DFT results

TlN2O6 in P1 was studied in DFT-r2SCAN, where its volume equals 14.6 Å^3/atom. CsAsCl4 in P2_1 was studied in r²SCAN+rVV10, where its closest As–Cl contact distance equals 2.20 angstrom and its closest Cs–Cl contact distance equals 3.43 angstrom. Within DFT-r2SCAN, Pt2Te in P6_3/mmc is found to have a 11 component of the elastic stiffness tensor in Voigt notation of 215 GPa, a 12 component of the elastic stiffness tensor in Voigt notation of 135 GPa, a 13 component of the elastic stiffness tensor in Voigt notation of 138 GPa, a 33 component of the elastic stiffness tensor in Voigt notation of 211 GPa and a 44 component of the elastic stiffness tensor in Voigt notation of 61.1 GPa. Al3Au2RhZrHf2 in Amm2 was studied in DFT-r2SCAN, where its Hf 5d PDOS at E_F (states/eV/Hf atom) equals 0.68, its Zr 4d PDOS at E_F (states/eV/Zr atom) equals 0.72, its Rh 4d PDOS at E_F (states/eV/Rh atom) equals 0.28, its Au 5d PDOS at E_F (states/eV/Au atom) equals 0.11 and its Al 3p PDOS at E_F (states/eV/Al atom) equals 0.26.